DFT results

Calculations on Cd7Sc (Cmcm) with DFT (r2SCAN) yield a Sc 3d projected DOS at the Fermi level (states/eV per Sc atom) of 1.47 and a Cd 4d projected DOS at the Fermi level (states/eV per Cd atom) of 0.006.
With DFT (r2SCAN), we obtain for ordered Mg1.5Zn4.5Au (Immm) an Au 5d projected DOS at the Fermi level (states/eV per Au atom) of 0.056 and a Zn 3d projected DOS at the Fermi level (states/eV per Zn atom) of 0.006.
With DFT (r2SCAN), we obtain for Ni5Y2B4 (C2/m) an Y 4d projected DOS at the Fermi level (states/eV per Y atom) of 0.41, a Ni 3d projected DOS at the Fermi level (states/eV per Ni atom) of 0.51 and a B 2p projected DOS at the Fermi level (states/eV per B atom) of 0.25.
With DFT (r2SCAN), we obtain for Ag2RhLa6C (P21/c) a La 5d projected DOS at the Fermi level (states/eV per La atom) of 1.17, a La 4f projected DOS at the Fermi level (states/eV per La atom) of 0.099, a Rh 4d projected DOS at the Fermi level (states/eV per Rh atom) of 0.20, an Ag 4d projected DOS at the Fermi level (states/eV per Ag atom) of 0.054 and a C 2p projected DOS at the Fermi level (states/eV per C atom) of 0.21.